DFT results

According to DFT-r2SCAN, Ba₃As₂O₈ (R3̄m) has a formation energy from the elements of -2.5 eV/atom. In the lab, it shows a formation enthalpy of -3421.7 kJ/mol (298.15 K).
At the DFT-r2SCAN level, InAu₂Pa (Fm3̄m) shows a formation energy from the elements of -0.5 eV/atom.